Compound  Space group  System  Method  Remark  Result
gaseous F2  -  name: fluorine  G0W0@ωB97X-D3(BJ)//ωB97X-D3(BJ)  not checked against measurements  binding energy of occupied level 3 (counted from the highest, with levels of like energy grouped) 21.0 eV; binding energy of occupied level 4 (counted from the highest, with levels of like energy grouped) 35.5 eV
amorphous In-Zn oxide (In:Zn = 1:3)  -  Zn atom (bonded to 4 O; 2.79 Å from the defect) at interstitial H (charge +1; as a hydroxyl; nearest metals Zn at 2.2 Å, Zn at 2.5 Å, In at 2.7 Å, In at 2.8 Å and Zn at 2.8 Å)  r2SCAN  not checked against measurements; a learned potential made the glass; without the cell's charged background, about 0.2 eV higher per unit of positive charge; with the core hole its sign may differ  initial-state Zn 1s binding-energy shift (relative to its element's mean in the defect-free film) 0.37 eV; initial-state Zn 1s binding-energy shift (relative to the same atom without the defect) -0.02 eV
sphalerite zinc(II) selenide  -  Se-site vacancy (V(Se)), in its lowest form at each charge  HSE06  not checked against measurements  relaxation volume (charge +2, Fermi level at the valence band top) 24.6 Å³; relaxation volume (charge +2, Fermi level at the conduction band bottom) 47.7 Å³; slope of the formation energy with tensile biaxial strain in the (001) plane (charge +2, Fermi level at the valence band top) -81 meV/%; slope of the formation energy with tensile strain under uniaxial stress along [110] (charge +2, Fermi level at the valence band top) -41 meV/%
the reaction Ir(cyclo[CCH2CH2CHCHCH2CH2CH])* → Ir* + cyclo[CCH2CH2CHCHCH2CH2CH]* on Ir(100)  -  -  RPBE//rev-vdW-DF2  this method puts whole depositions too far uphill  reaction energy (each species adsorbed separately) 0.76 eV
rhodium metal  Fm-3m  zirconium atoms randomly occupying rhodium lattice sites, 2.9 per 100 lattice sites  PBEsol  -  density 12.5 g/cm³; volume change from the perfect crystal with as many sites (uncertain by 0.5 points or more) 1.3 %
inward diffusive transport of O at the mixed Co–Si termination of CoSi(100)  -  the most weakly bound atom of an adsorbed layer of 10.3 O atoms/nm² (8 per cell), with the others left on the surface, from its most stable site on the surface to that up to 2.15 Å deep  rev-vdW-DF2 + harmonic transition-state theory  not checked against measurements; metastable, as a structure with a displaced host atom lies lower; the highest saddle may be that of a move along the surface; the saddle leads to a state with another adatom moved  log10 of the rate constant in s⁻¹ (200 °C) -2.2; log10 of the rate constant in s⁻¹ (300 °C) 0.5; log10 of the rate constant in s⁻¹ (400 °C) 2.4
amorphous In-Ga-Zn-O (In:Ga:Zn = 1:1:2)  -  Ga atom (bonded to 4 O at 1.82 to 1.87 Å), defect-free, quenched sample 8  r²SCAN with semicore states  such values missed their lab check; a learned potential made the glass  quadrupole coupling C_Q of ⁷¹Ga -14.9 MHz
TiI₄ on NH-terminated TiN(111), with 1 ML NH in the next-layer N sites  -  coverage 1.08 per nm², intact  r²SCAN+rVV10  an idealized termination  deformation energy of the surface 0.06 eV; deformation energy of the adsorbate 0.17 eV; interaction energy of the deformed adsorbate and surface -1.63 eV; nonlocal dispersion term of the adsorption energy -0.51 eV; zero-point energy change on adsorption -0.01 eV; highest harmonic wavenumber of the adsorbate 312 cm-1
antipolar orthorhombic (Pbca) Hf0.5Zr0.5O2 with La on 6.25% of the cation sites, Gd on 6.25% of the cation sites and compensating vacancies on 3.12% of the O sites  -  stress-free, one quasi-random Hf14Zr14La2Gd2O62 cell  r²SCAN+rVV10  -  volume per cation site 34.57 Å³
the gas-phase reaction Mn(SiH3)(CO)5 → Mn(SiH3)(CO)4 + CO  -  -  a collision-limit estimate on CCSD(T)//PBE0-D3(BJ)  not checked against measurements; a large T1 diagnostic  log10 of an upper bound on the high-pressure rate constant in s⁻¹ (200 °C) -2.6; log10 of an upper bound on the high-pressure rate constant in s⁻¹ (300 °C) 1.1; log10 of an upper bound on the high-pressure rate constant in s⁻¹ (400 °C) 3.7
tetragonal-phase (P4mm) PbTiO₃ (001) capacitor with a SrO-ended SrRuO₃(001) lower electrode and a SrO-ended SrVO₃(001) upper electrode, shorted  -  17 cation planes thick, ending in TiO2, cubic perovskite SrRuO3 and cubic perovskite SrVO3 strained to fit the film, abrupt single-domain model, polarized away from the top interface, reached by spontaneous reversal from the opposite polarity  PBEsol on r²SCAN+rVV10 geometries  not checked against measurements; carriers spilled into the film in r2SCAN+rVV10, so barriers and fields reflect a pinned band edge, not the interface  out-of-plane electric field in the film (negative if it opposes the polarization) -3.3 MV/cm
AlN(0001):H  -  reaction InCH3(g) + H* → InH(CH3)* (insertion in a surface bond) at a surface Al atom, H on three top atoms in four, 1.00 nm² cell  transition-state theory on HSE06-D3(BJ)//r²SCAN+rVV10  not checked against measurements; a lower path may exist  log10 of the rate constant of crossing the barrier in s⁻¹ (from the adsorbed state, 1100 °C) 6.5; log10 of the rate constant of crossing the barrier in s⁻¹ (from the adsorbed state, 1350 °C) 7.5; log10 of the rate constant of crossing the barrier in s⁻¹ (from the adsorbed state, 1600 °C) 8.3